{"formula": "one Sc atom incorporated in the a-SiC:H network with 42% H", "case": "mean over cells' lowest sites", "xc": "HSE06 on r2SCAN geometries", "remark": "not checked against measurements; the glass is a bond-switching model; charge or spin leaves the guest in some cells; a charge between them is left out, as it didn't stay on the guest", "E(3+/+) - E_VBM [eV]": 0.00}
{"formula": "cubic Y2O3", "sg": "Ia-3", "case": "titanium atom occupying an yttrium lattice site, on the Y site with 6 O neighbours at a mean 2.28 Å, net spin 1 μB at charge 0 and 2 μB at charge -1", "xc": "HISS", "remark": "this method missed its lab check", "E(0/−) - E_VBM [eV]": 5.75, "E_CBM - E(0/−) [eV]": 0.67}
{"formula": "interstitial Sn atom in hydrogenated amorphous silicon containing 10 at.% hydrogen", "case": "mean over cells' lowest sites", "xc": "r2SCAN meta-GGA", "remark": "not checked against measurements; a learned potential made the glass; a charge between them is left out, as it didn't stay on the guest", "E(2+/0) - E_VBM [eV]": 0.25}
{"formula": "HfO2", "sg": "Pca21", "case": "Ta on Hf's site next to interstitial H, in its lowest form at each charge", "xc": "HSE06 hybrid DFT", "remark": "not checked against measurements", "E(0/−) - E_VBM [eV]": 4.83, "linear pressure coefficient of ε(0/-1) − E_VBM [meV/GPa]": 22, "pressure derivative of the (0/-1) level depth below the conduction-band minimum [meV/GPa]": -13}
{"formula": "monoclinic ZrO2", "case": "germanium atom occupying a zirconium lattice site paired with a niobium atom occupying a zirconium lattice site, in its lowest form at each charge", "xc": "HSE06 hybrid DFT", "remark": "its two charges lie on unlike sites or axes; not checked against measurements", "E(−/2−) - E_VBM [eV]": 4.20, "linear pressure coefficient of ε(-1/-2) − E_VBM [meV/GPa]": 17, "pressure derivative of the (-1/-2) level depth below the conduction-band minimum [meV/GPa]": -21}
{"formula": "α-quartz SiO2", "sg": "P3221", "case": "N on O's site next to Zr on Si's site, in its lowest form at each charge", "xc": "HSE06 hybrid DFT", "remark": "not checked against measurements", "E(2+/+) - E_VBM [eV]": 1.50}
{"formula": "an extra La atom in amorphous Y2Si2O7", "case": "mean over cells' lowest sites", "xc": "PBEsol on r2SCAN geometries", "remark": "not checked against measurements; a learned potential made the glass", "E(3+/+) - E_VBM [eV]": 2.86}
{"formula": "cubic GaP", "case": "tellurium atom occupying a phosphorus lattice site", "xc": "HSE06 + a hydrogenic model with r2SCAN's band mass", "remark": "this method missed its lab check", "E(+/0) - E_VBM [eV]": 2.23, "E_CBM - E(+/0) [eV]": 0.03, "measured": "GaP (zincblende, F-43m): defect level below the conduction band 0.0895 eV (for Te, donor), defect level below the conduction band 89.8 meV (for Te, donor)"}
{"formula": "tetragonal rutile SnO2", "case": "aluminum atom occupying a tin lattice site, net spin 2 μB at charge +1 and 1 μB at charge 0", "xc": "DD-r2SCAN", "E(+/0) - E_VBM [eV]": 0.96, "E_CBM - E(+/0) [eV]": 3.03}
{"formula": "C", "sg": "Fd-3m", "case": "tin at a substitutional site paired with the vacancy, net spin 1 μB at charge -1 and 0 μB at charge -2", "xc": "DD-r2SCAN", "E(−/2−) - E_VBM [eV]": 3.20, "E_CBM - E(−/2−) [eV]": 2.39}
{"formula": "α-Al2O3", "sg": "R-3c", "case": "interstitial Pt, net spin 0 μB at charge +2 and 1 μB at charge +1", "xc": "r2SCAN meta-GGA", "remark": "this method missed its lab check", "E(2+/+) - E_VBM [eV]": 2.96, "E_CBM - E(2+/+) [eV]": 4.19}
{"formula": "C on Se's site beside a vacancy of Se across the layer in free-standing monolayer 2H-MoSe2", "xc": "dielectric-dependent range-separated hybrid r2SCAN", "remark": "such values missed their lab check", "E(+/0) - E_VBM [eV]": 0.16, "E_CBM - E(+/0) [eV]": 2.28, "ε(+1/0) − E_vac [eV]": -5.83, "E(0/−) - E_VBM [eV]": 1.75, "E_CBM - E(0/−) [eV]": 0.69, "ε(0/-1) − E_vac [eV]": -4.24}
{"formula": "luzonite Ga0.75Al0.25As", "case": "germanium atom occupying an arsenic lattice site, an ordered alloy", "xc": "r2SCAN with HSE06 band edges", "remark": "may be too deep; only probably shallow; this method missed its lab check", "E(0/−) - E_VBM [eV]": 0.14, "E_CBM - E(0/−) [eV]": 1.53}
{"formula": "an extra Ni atom in amorphous SiO2 with one OH group to six Si", "case": "mean over cells' lowest sites", "xc": "r2SCAN+rVV10 on r2SCAN geometries", "remark": "not checked against measurements; the glass is a bond-switching model", "E(2+/+) - E_VBM [eV]": 1.91, "E(+/0) - E_VBM [eV]": 3.36, "E(0/−) - E_VBM [eV]": 4.96}
{"formula": "ordered Mg0.25Zn0.75Se", "sg": "P-43m", "case": "lanthanum atom occupying a magnesium lattice site, an ordered alloy", "xc": "HSE06 + a hydrogenic model with r2SCAN's band mass", "remark": "less sure for a partly filled d or f shell; the host's gap may be too narrow; this method missed its lab check", "E(+/0) - E_VBM [eV]": 2.61, "E_CBM - E(+/0) [eV]": 0.03}
{"formula": "B-Nb2O5", "case": "copper atom occupying a niobium lattice site", "xc": "DD-RSH-CAM", "remark": "less sure for a partly filled d or f shell; this method missed its lab check", "E(3+/+) - E_VBM [eV]": 1.64, "E_CBM - E(3+/+) [eV]": 3.18, "E(+/0) - E_VBM [eV]": 1.93, "E_CBM - E(+/0) [eV]": 2.89, "E(0/3−) - E_VBM [eV]": 2.39, "E_CBM - E(0/3−) [eV]": 2.42}
{"formula": "InAlP2", "sg": "P-4m2", "case": "Hf on Al's site", "xc": "DD-RSH-CAM", "remark": "spin-orbit coupling matters here, and is left out; less sure for a partly filled d or f shell; a lower state may be missing; this method missed its lab check", "E(+/0) - E_VBM [eV]": 1.80, "E_CBM - E(+/0) [eV]": 0.57}
{"formula": "zinc-blende Si0.5Ge0.5", "sg": "F-43m", "case": "antimony atom occupying a silicon lattice site paired with a silicon vacancy defect, an ordered alloy, net spin 1 μB at charge 0 and 2 μB at charge -1", "xc": "HSE06 hybrid DFT", "remark": "the same atoms are lower as another defect; the spin is unsure", "E(0/−) - E_VBM [eV]": 0.50, "E_CBM - E(0/−) [eV]": 0.59}
{"formula": "zinc-blende GaAs", "sg": "F-43m", "case": "antisite arsenic on the gallium sublattice paired with a gallium vacancy defect, net spin 2 μB at charge +1 and 1 μB at charge 0", "xc": "HISS", "remark": "the same atoms are lower as another defect; the spin is unsure; this method missed its lab check", "E(+/0) - E_VBM [eV]": 0.25, "E_CBM - E(+/0) [eV]": 1.47}
{"formula": "wurtzite GaN", "sg": "P63mc", "case": "Ge on Ga's site next to Li on Ga's site, net spin 2 μB at charge +1 and 1 μB at charge 0", "xc": "HSE06 hybrid DFT", "E(+/0) - E_VBM [eV]": 0.25, "E_CBM - E(+/0) [eV]": 2.97}
{"formula": "InAl3As4", "sg": "P-43m", "case": "K on In's site, an ordered alloy", "xc": "r2SCAN with HSE06 band edges", "remark": "may be too deep", "E(+/0) - E_VBM [eV]": 0.45, "E_CBM - E(+/0) [eV]": 1.70}
{"formula": "Ru-for-Te substitution in a freestanding 2H-phase MoTe2 monolayer", "xc": "r2SCAN+rVV10 + SOC", "remark": "such values missed their lab check", "E(+/0) - E_VBM [eV]": -0.19, "E_CBM - E(+/0) [eV]": 1.23, "ε(+1/0) − E_vac [eV]": -5.13, "E(0/−) - E_VBM [eV]": 0.70, "E_CBM - E(0/−) [eV]": 0.34, "ε(0/-1) − E_vac [eV]": -4.25}